We ran HSE06 hybrid DFT on a complex of a substitutional Sn impurity and a substitutional In impurity in Si (charge 0, spin 1/2, about C3v symmetry, nucleus: Si with 3 Si at 2.34 to 2.35 Å and 1 Sn at 2.52 Å, 2.52 Å from the atom with the most spin, mean of 3 alike) (remark: the isotropic part lacks core polarization) and found that its principal ²⁹Si hyperfine value (smallest in size) is -4.10 MHz, its principal ²⁹Si hyperfine value (middle in size) is 6.23 MHz and its principal ²⁹Si hyperfine value (largest in size) is 7.49 MHz.